First-principles data

Formula; Symmetry; Functional; Result
Sc3InN2; P63/mmc; r²SCAN; "resistivity at 300 K of a square wire 8 nm wide in r2SCAN, with any correction for spin-orbit coupling 21.5 μΩ cm; Drude lifetime of the electrons at 300 K in r2SCAN, with any correction for spin-orbit coupling 16.3 fs; phonon-limited resistivity at 77 K by Ziman's formula in r2SCAN, with any correction for spin-orbit coupling 2.33 μΩ cm; plasma energy in r2SCAN, with any correction for spin-orbit coupling 4.11 eV; rise of the phonon-limited resistivity with temperature at 300 K 0.405 % per K; ratio of the highest to the lowest resistivity by direction in r2SCAN, with any correction for spin-orbit coupling 15.43"
Pr2GeAs; Cmcm; r²SCAN; "resistivity at 300 K of a square wire 8 nm wide in r2SCAN, with any correction for spin-orbit coupling 75.0 μΩ cm; Drude lifetime of the electrons at 300 K in r2SCAN, with any correction for spin-orbit coupling 11.4 fs; phonon-limited resistivity at 77 K by Ziman's formula in r2SCAN, with any correction for spin-orbit coupling 13.09 μΩ cm; plasma energy in r2SCAN, with any correction for spin-orbit coupling 2.50 eV; rise of the phonon-limited resistivity with temperature at 300 K in r2SCAN, with any correction for spin-orbit coupling 0.349 % per K; ratio of the highest to the lowest resistivity by direction 1.77"
Zr₈N₅; P-4m2; r²SCAN; "resistivity at 300 K of a square wire 8 nm wide in r2SCAN, with any correction for spin-orbit coupling 50.7 μΩ cm; Drude lifetime of the electrons at 300 K in r2SCAN, with any correction for spin-orbit coupling 8.8 fs; phonon-limited resistivity at 77 K by Ziman's formula in r2SCAN, with any correction for spin-orbit coupling 5.99 μΩ cm; plasma energy in r2SCAN, with any correction for spin-orbit coupling 3.16 eV; rise of the phonon-limited resistivity with temperature at 300 K in r2SCAN, with any correction for spin-orbit coupling 0.421 % per K; ratio of the highest to the lowest resistivity by direction in r2SCAN, with any correction for spin-orbit coupling 1.91"
ZnAl; R-3m; r²SCAN; "resistivity at 300 K of a square wire 8 nm wide in r2SCAN, with any correction for spin-orbit coupling 9.7 μΩ cm; Drude lifetime of the electrons at 300 K in r2SCAN, with any correction for spin-orbit coupling 10.7 fs; phonon-limited resistivity at 77 K by Ziman's formula 0.64 μΩ cm; plasma energy in r2SCAN, with any correction for spin-orbit coupling 10.42 eV; rise of the phonon-limited resistivity with temperature at 300 K in r2SCAN, with any correction for spin-orbit coupling 0.371 % per K; ratio of the highest to the lowest resistivity by direction in r2SCAN, with any correction for spin-orbit coupling 1.20"